First-principles data

triclinic ZnCd2Al2Se6 (P1) | PBEsol | hole mass (harmonic mean over directions) 0.636 m_e | shear modulus (Hill average) 17.58 GPa | Young's modulus (Hill average) 45.62 GPa | highest zone-centre vibration of the computed cell 350.9 cm⁻¹ | energy of mixing from Zn3Al2Se6 and Cd3Al2Se6 in the R3 structure 1.477 meV/atom | Poisson's ratio (Hill average) 0.298
Mg2CdHgSe4 (I-4) | HSE06 | energy of formation -0.97 eV per atom
tetragonal Ti2TaWN4 (I4/mmm) | LDA | density of states within about 0.2 eV of the Fermi level 0.470 states/eV per atom
Sr2AgCuS4 (C2/m) | PBEsol | density 4.258 g/cm³ | mean distance to the nearest neighbour 2.445 Å | lattice constant a 8.069 Å | lattice constant b 10.97 Å | lattice constant c 4.183 Å | β of the conventional cell 90.74 °
trigonal HfSSe (P3m1), at a pressure of 1 GPa | LDA | calculated smallest direct gap 0.766 eV
monoclinic CsPdBr3 (C2/m), +4.5% (100) biaxial strain | r2SCAN+D3(BJ)-ATM | volume 37.7 Å³ per atom
orthorhombic TiHfSi2 (Pmc21), cell parameters taken from TiNbSi2 | vdW-DF3-opt1 | calculated band gap 0.00 eV
orthorhombic distrontium copper trioxide (Sr2CuO3) (Immm), -1% uniaxial strain parallel to [001] | r2SCAN (remark: without LO-TO splitting) | top optical phonon 513 cm⁻¹
cubic Sc5AuS8 (F-43m) | B1WC | calculated band gap 1.90 eV
monoclinic Cu10AgAu (C2/m) | HSE06 | calculated band gap 0.00 eV
monoclinic BaPb2V6O18 (C2), applied [001]–[010] shear of +1.5% | r2SCAN | lowest optical phonon at the zone centre (negative if imaginary) 31.64 cm⁻¹
BaSr3O4 (Pm-3m), +1% biaxial strain in the (001) plane | r2SCAN | energy relative to the unstrained cell 2.027 meV/atom | mean in-plane stress, positive in tension 1.725 GPa
tetragonal InGe2NbO8 (I-4m2) | HSE06 | calculated band gap 4.68 eV
monoclinic Ti2MoGeSi5 (C2) | PBEsol | density of states within about 0.2 eV of the Fermi level 0.296 states/eV per atom | shear modulus (Hill average) 138.4 GPa | Young's modulus (Hill average) 326.5 GPa | Poisson's ratio (Hill average) 0.179 | longitudinal speed of sound in a polycrystal 8.103 km/s | transverse speed of sound in a polycrystal 5.064 km/s
tetragonal ZnMg4Se2Te3 (I-4m2) | PBEsol | lowest optical phonon at the zone centre (negative if imaginary) 36.63 cm⁻¹
ZnWSe4 (C2/c) | rVV10 | mean distance from the Se site to its first shell of neighbours 2.544 Å